DFT results

MnPdSb4 (manganese palladium antimonide) (P2/m), 90° magnetic spiral by HSE06 → near-Fermi-level density of states (DOS, window half-width ≈ 0.4 eV) 0.356 states/eV per atom, maximum local spin moment 3.124 μB
HoCoC (P42/mmc), at 5 GPa by PBEsol → theoretical E_g 0.00 eV